Ti in Im-3m, No. 229; LDA; density of states within about 0.2 eV of the Fermi level: 2.141 states/eV per atom; mean Fermi velocity: 3.150 10⁵ m/s